Simulation summary

Crystal & Case & Functional & Remark & log10 of the pre-exponential factor for the reaction from the adsorbed state in s⁻¹ at 400 °C & log10(k/s⁻¹) from the adsorbed state at 400 °C \\
\hline
amorphous SiO₂ with 4.1 OH per 100 Å² of surface & reaction O-[C6H15Si]* + MoCl5 → O-MoCl4* + [C6H15Si]Cl at a full inhibitor layer of (tert-butyl)(dimethylamino)dimethylsilane (bound by SiMe2(tBu)(NMe2) + H* → SiC6H15* + C2H7N; 2.1 per nm²), 1.45 nm² cell, gas at 10 Pa & transition-state theory on r2SCAN+rVV10 & not checked against measurements; a higher saddle may lie on the way; one patch of a glass that a learned potential made; the slab has a lower form; with estimated vibrations & 11.4 & -11.7 \\